Calculations on a surface Hf atom (bonded to 6 O, and to F of the adsorbate; 1.5 Å below the adsorbate-free surface's top heavy atom) beside reacted SF4 (split into F3S (on O) and F (on Hf)) on hydroxylated m-HfO2(-111) slab with 2.3 singly coordinated and 2.3 bridge-bonded OH groups per nm² of surface (adsorbed at an areal density of 0.76/nm²) with r2SCAN ΔSCF on r2SCAN+rVV10 geometries (remark: its lab check passed, but had no case like this; other products may be lower; less sure for a transition metal in a compound) yield a core-level Hf 4f7/2 binding-energy shift (relative to the substrate's own line) of 0.05 eV, an initial-state part of the Hf 4f7/2 shift (relative to the substrate's own line) of -0.16 eV and a final-state (screening) part of the Hf 4f7/2 shift (relative to the substrate's own line) of 0.21 eV.